amorphous sp²-BN, one Ar atom, saddle point at a single cell's diffusion bottleneck, in an B9N9 ring, centered 2.13 Å from the closest atom of the guest-free glass, closest contact d(Ar–N) = 2.53 Å | r2SCAN+rVV10 (remark: the glass is a bond-switching model; bonds of the glass change) | highest harmonic vibrational wavenumber of the guest in the rigid glass 270 cm^-1 | guest harm. vib. freq. (2nd highest, glass fixed) 140 cm^-1
Si-terminated IrSi(011) with one Si atom in the surface plane replaced by Cl, b < a < c setting, Cl relaxes off-site | rev-vdW-DF2 (remark: this method missed its lab check on pure metals) | reaction energy for substituting Cl for Si, consuming HCl(g) and yielding ½ H$_{2}$(g) and Si(s) 1.25 eV